[r²SCAN+rVV10 with HSE06 band edges] Fm-3m LiBr(110) on R3m BaTiO3(11-20), fit 2: VBM of LiBr relative to BaTiO3 = -0.503 eV, CBM of LiBr relative to BaTiO3 = 1.96 eV
[r²SCAN+rVV10 with HSE06 band edges] P-6m2 MoP(10-10) on Fm-3m CdO(100) (remark: this method failed a lab check: a barrier's change between two metals on one substrate): n-type barrier height = -1.60 eV, p-type barrier height = 2.48 eV
[r²SCAN+rVV10 with HSE06 band edges] cubic Au(110)/monoclinic Ga2S3(010) (remark: this method failed a lab check: a barrier's change between two metals on one substrate): n-type barrier height = 1.49 eV, p-type barrier height = 1.48 eV
[a dielectric-dependent hybrid + spin-orbit coupling] PbZrxTi1−xO3 (x = 0.5)/KTaxSb1−xO3 (x = 0.5) grown on YLuO3(001) (remark: this method failed a lab check: barrier for electrons): CBM of KTa0.5Sb0.5O3 relative to PbZr0.5Ti0.5O3 = 0.0438 eV
[r²SCAN+rVV10 with HSE06 band edges] tetragonal CuAl2(110)/cubic K2Te(111) (remark: this method failed a lab check: a barrier's change between two metals on one substrate): n-type barrier height = 1.35 eV, p-type barrier height = 1.43 eV
[r²SCAN+rVV10] Y4HfN5 [I4/m]: interfacial adhesion work W_adh with Cu(001) at the r²SCAN+rVV10 level = 1.70 J/m^2, γ_int with Cu(001) (r²SCAN+rVV10) = 1.74 J/m^2, r2SCAN+rVV10 wetting ratio with Cu(001) = 0.42
[r²SCAN+rVV10 with HSE06 band edges] HfSiS/1L GeS junction (remark: this method failed a lab check: a barrier's change between two contacts, against spectra): n-type barrier height = 1.36 eV, p-type barrier height = 1.03 eV
[HSE06 + spin-orbit coupling] In0.375Ga0.625Sb/AlAs0.25Sb0.75 on In0.125Al0.875Sb(001): CBM of AlAs0.25Sb0.75 relative to In0.375Ga0.625Sb = 0.432 eV, VBM of In0.375Ga0.625Sb relative to AlAs0.25Sb0.75 = 0.504 eV, calculated band gap of In0.375Ga0.625Sb = 0.283 eV, calculated band gap of AlAs0.25Sb0.75 = 1.22 eV
[r²SCAN+rVV10 with HSE06 band edges] cubic Cu(111)/cubic C(111) (remark: this method failed a lab check: a barrier's change between two metals on one substrate): n-type barrier height = 4.53 eV, p-type barrier height = 0.776 eV [lab value: Cu on C (diamond): Schottky barrier for holes 1.5 eV (film, (100) face, 298 to 973 K, B-doped about 1e17 cm-3, I-V thermionic emission fit)]
[r2SCAN meta-GGA] ScZrTiOs3 [No. 186]: V/N = 16.9 Å3/atom
[r²SCAN+rVV10] hexagonal Co(10-11)/hexagonal AlN(10-10) stack (remark: this method failed a lab check: work of separation): W_sep = 2.54 J/m^2
[r²SCAN+rVV10] tetragonal SnO2(100)/tetragonal MnF2(100) stack, fit 2: W_sep = 2.25 J/m^2, shortest interfacial contact distance = 2.02 Å, interfacial dipole shift = 0.612 eV
[r²SCAN+rVV10 with HSE06 band edges] trigonal La2O3(0001)/trigonal CaMg2As2(0001) interface: VBM of La2O3 relative to CaMg2As2 = -2.88 eV, CBM of La2O3 relative to CaMg2As2 = 0.551 eV
[r²SCAN+rVV10 with HSE06 band edges] P-3m1 CaMg2N2(10-11) on C2/c Ta2O5(110): VBM of CaMg2N2 relative to Ta2O5 = 2.70 eV, CBM of CaMg2N2 relative to Ta2O5 = 1.32 eV
[r²SCAN+rVV10] hexagonal BeO(11-20)/trigonal Er2O2Se(0001) stack: W_sep = 1.56 J/m^2, shortest interfacial contact distance = 1.63 Å, interfacial dipole shift = 0.561 eV
[r2SCAN meta-GGA] Ti4Mn2O [Fd-3m]: highest magnetic moment on any atom = 2.56 μ_B, magnetization = 0.29 T, absolute DOS spin polarization at EF = 11 %, ferromagnetic stabilization energy relative to the lowest competing magnetic order = 25 meV per magnetic atom
[r²SCAN+rVV10 with HSE06 band edges] orthorhombic BaNb2O6(021)/tetragonal Si3Ge(110) [diamond structure (100)] interface: VBM of BaNb2O6 relative to Si3Ge = -3.84 eV, CBM of BaNb2O6 relative to Si3Ge = -0.322 eV
[r²SCAN+rVV10 with HSE06 band edges] cubic MgO(100)/tetragonal Cu2CdGeTe4(001) interface, fit 2: VBM of MgO relative to Cu2CdGeTe4 = -2.74 eV, CBM of MgO relative to Cu2CdGeTe4 = 3.43 eV
[r²SCAN+rVV10] tetragonal K2PdCl4(111)/tetragonal K2PtCl4(111) stack: W_sep = 0.460 J/m^2, shortest interfacial contact distance = 3.18 Å, interfacial dipole shift = 0.131 eV
[r²SCAN+rVV10] hexagonal MoS2(0001)/orthorhombic Zn2PN3(100) stack: W_sep = 0.441 J/m^2, shortest interfacial contact distance = 2.75 Å, interfacial dipole shift = -0.239 eV
[a dielectric-dependent hybrid + spin-orbit coupling] β-Al0.25Ga1.75O3/β-Al1.25In0.25Ga0.5O3 on β-AlIn0.5Ga0.5O3(001) (remark: this method failed a lab check: barrier for holes): VBM of β-Al0.25Ga1.75O3 relative to β-Al1.25In0.25Ga0.5O3 = 0.295 eV
[r²SCAN+rVV10] hexagonal Hf(10-10)/tetragonal Hf5Te4(110) stack, fit 2: W_sep = 2.01 J/m^2, shortest interfacial contact distance = 2.77 Å, ΔΦ (Hf relative to Hf5Te4) = 0.454 eV
[r²SCAN+rVV10 with HSE06 band edges] cubic Pd3Sn(100)/cubic CaS(100) (remark: this method failed a lab check: a barrier's change between two metals on one substrate): n-type barrier height = 1.14 eV, p-type barrier height = 2.26 eV
[r2SCAN meta-GGA] Y5Ge3/Ge(100) contact: specific interface energy γi = 0.210 J/m^2
[r²SCAN+rVV10 with HSE06 band edges] Fm-3m BaF2(111) on F-43m ZnTe(111)B, fit 2: VBM of BaF2 relative to ZnTe = -4.73 eV, CBM of BaF2 relative to ZnTe = 2.07 eV
[r²SCAN+rVV10] orthorhombic AgCd2GaS4(010)/hexagonal CdS(10-10) stack: W_sep = 1.03 J/m^2, shortest interfacial contact distance = 2.53 Å, interfacial dipole shift = 0.120 eV
[r²SCAN+rVV10 with HSE06 band edges] orthorhombic AlInN2(110) [wurtzite (10-10)]/monoclinic HfO2(10-1) interface: VBM of AlInN2 relative to HfO2 = 1.02 eV, CBM of AlInN2 relative to HfO2 = -2.13 eV
[HSE06 + spin-orbit coupling] Ge1−xSnx (x = 0.125)/Si1−xGex (x = 0.1875) grown on Si0.375Ge0.625(001): CBM of Si0.8125Ge0.1875 relative to Ge0.875Sn0.125 = -0.443 eV, VBM of Ge0.875Sn0.125 relative to Si0.8125Ge0.1875 = 0.889 eV, calculated band gap of Si0.8125Ge0.1875 = 0.766 eV
[r²SCAN+rVV10] cubic SrTiO3(100)/tetragonal BiOF(001) stack: W_sep = 1.55 J/m^2, shortest interfacial contact distance = 2.06 Å, interfacial dipole shift = 0.541 eV
[r²SCAN+rVV10] R-3c AlF3(01-12) on P63mc ZnO(10-10): W_sep = 0.961 J/m^2, shortest interfacial contact distance = 1.93 Å, interfacial dipole shift = 1.77 eV
[r2SCAN meta-GGA] Ho2RuPt [No. 225] (remark: 4f moments left out): magnetization M = 0.00 μ_B/atom
[r²SCAN+rVV10 with HSE06 band edges] cubic Co2FeAl(100)/cubic MgAl2O4(100), fit 2 (remark: this method failed a lab check: a barrier's change between two metals on one substrate): n-type barrier height = 4.11 eV, p-type barrier height = 3.16 eV